Simulation summary

We ran DFT (LDA) on trigonal Al2NbTi3C2 [P3m1, No. 156] and found that its density of states within about 0.4 eV of the Fermi level is 0.368 states/eV per atom.

When a vanadium-for-molybdenum substitution (site 2 of 2) in hexagonal molybdenum mononitride [P63/mmc, No. 194] (1/16 substitution) is calculated with DFT (LDA), the density of states within about 0.4 eV of the Fermi level is 0.420 states/eV per atom.